Computed values

Crystal; System; Functional; Remark; Result
the gas-phase reaction Cu(iPr-amd)2 → Cu(iPr-amd) + iPr-amd; iPr-amd: N,N'-diisopropylacetamidinato; PBE0-D3(BJ); not checked against measurements; "bond dissociation enthalpy at 298 K 275.6 kJ/mol; reaction entropy at 298 K and 1 bar 218 J/(mol K)"
the gas-phase reaction W(NEt2)6 → W(NEt2)5 + NEt2; -; ωB97M(2)//PBE0-D3(BJ); not checked against measurements; bond dissociation enthalpy at 298 K 201.7 kJ/mol
gas-phase reaction SiMe3(NCO) → SiMe3 + NCO; -; PBE0-D3(BJ); not checked against measurements; "bond dissociation enthalpy at 298 K 507.8 kJ/mol; reaction entropy at 298 K and 1 bar 159 J/(mol K)"
gas-phase reaction SnMe3(hfac) → SnMe3 + hfac; hfac: hexafluoroacetylacetonato; ωB97M(2)//PBE0-D3(BJ); not checked against measurements; bond dissociation enthalpy at 298 K 360.9 kJ/mol
the gas-phase reaction Ir(C5Me5)(chd) → Ir(chd) + C5Me5; chd: 1,3-cyclohexadiene; r²SCAN-D4//PBE0-D3(BJ); not checked against measurements; bond dissociation enthalpy at 298 K 487.0 kJ/mol
the gas-phase reaction Cu(hfac)(SMe2) → Cu(hfac) + Me2S; hfac: hexafluoroacetylacetonato; r²SCAN-D4//PBE0-D3(BJ); this method missed its lab check; bond dissociation enthalpy at 298 K 168.8 kJ/mol
gas-phase reaction ZnCl(OPh) → ZnCl + OPh; -; ωB97M-V//PBE0-D3(BJ); not checked against measurements; "bond dissociation enthalpy at 298 K 282.6 kJ/mol; Gibbs energy of reaction at 298 K and 1 bar 235 kJ/mol; Gibbs energy of reaction at 500 K and 1 bar 201 kJ/mol; Gibbs energy of reaction at 700 K and 1 bar 166 kJ/mol"
gas-phase reaction Cu(OEt) → Cu + OEt; -; ωB97M(2)//PBE0-D3(BJ); not checked against measurements; bond dissociation enthalpy at 298 K 258.3 kJ/mol
gas-phase reaction W(C2H4)(CO)5 → W(CO)5 + C2H4; -; PBE0-D3(BJ); this method missed its lab check; "bond dissociation enthalpy at 298 K 142.6 kJ/mol; reaction entropy at 298 K and 1 bar 159 J/(mol K)"
gas-phase reaction P(NHtBu)3 → P(NHtBu)2 + NHtBu; -; ωB97M(2)//PBE0-D3(BJ); not checked against measurements; bond dissociation enthalpy at 298 K 320.3 kJ/mol
gas-phase reaction Si(OMe)3(OSiH3) → Si(OMe)3 + OSiH3; -; r²SCAN-D4//PBE0-D3(BJ); not checked against measurements; bond dissociation enthalpy at 298 K 560.7 kJ/mol
gas-phase reaction Hf(OMe)4(SMe2) → Hf(OMe)4 + Me2S; -; ωB97M(2)//PBE0-D3(BJ); not checked against measurements; bond dissociation enthalpy at 298 K 43.0 kJ/mol
the gas-phase reaction AlMe2I → AlMeI + Me; -; CCSD(T)//PBE0-D3(BJ); not checked against measurements; bond dissociation enthalpy at 298 K 339.1 kJ/mol
the gas-phase reaction TiF4(thf) → TiF4 + THF; thf: tetrahydrofuran; PBE0-D3(BJ); not checked against measurements; "bond dissociation enthalpy at 298 K 62.0 kJ/mol; reaction entropy at 298 K and 1 bar 153 J/(mol K)"
gas-phase reaction PH2(OEt) → PH2 + OEt; -; CCSD(T)//PBE0-D3(BJ); not checked against measurements; bond dissociation enthalpy at 298 K 334.1 kJ/mol
the gas-phase reaction Ni(nacnac)2 → Ni(nacnac) + nacnac; nacnac: N,N'-dimethyl-2,4-pentanediiminato; PBE0-D3(BJ); not checked against measurements; "bond dissociation enthalpy at 298 K 355.5 kJ/mol; reaction entropy at 298 K and 1 bar 209 J/(mol K)"
gas-phase reaction InH2(OiPr) → InH2 + OiPr; -; r²SCAN-D4//PBE0-D3(BJ); not checked against measurements; bond dissociation enthalpy at 298 K 313.9 kJ/mol
gas-phase reaction CrO2F2 → CrO2F + F; -; ωB97M-V//PBE0-D3(BJ); -; "bond dissociation enthalpy at 298 K 395.7 kJ/mol; Gibbs energy of reaction at 298 K and 1 bar 348 kJ/mol; Gibbs energy of reaction at 500 K and 1 bar 316 kJ/mol; Gibbs energy of reaction at 700 K and 1 bar 284 kJ/mol"
the gas-phase reaction Si(NMe2)3(O2CH) → Si(NMe2)3 + O2CH; -; ωB97M(2)//PBE0-D3(BJ); not checked against measurements; bond dissociation enthalpy at 298 K 533.4 kJ/mol
gas-phase reaction Fe(acnac)2 → Fe(acnac) + acnac; acnac: 4-methylamino-3-penten-2-onato; ωB97M(2)//PBE0-D3(BJ); "not checked against measurements; a ground state's spin is unsure"; bond dissociation enthalpy at 298 K 453.1 kJ/mol
gas-phase reaction Te(NMe2)2 → Te(NMe2) + NMe2; -; PBE0-D3(BJ); not checked against measurements; "bond dissociation enthalpy at 298 K 164.7 kJ/mol; reaction entropy at 298 K and 1 bar 197 J/(mol K)"
gas-phase reaction TaCl4(OEt) → TaCl3(OEt) + Cl; -; ωB97M(2)//PBE0-D3(BJ); -; bond dissociation enthalpy at 298 K 381.3 kJ/mol
gas-phase reaction TaCl5(py) → TaCl5 + pyridine; py: pyridine; ωB97M(2)//PBE0-D3(BJ); not checked against measurements; bond dissociation enthalpy at 298 K 128.2 kJ/mol
the gas-phase reaction Hf(NMe2)3 → Hf(NMe2)2 + NMe2; -; ωB97M(2)//PBE0-D3(BJ); not checked against measurements; bond dissociation enthalpy at 298 K 358.8 kJ/mol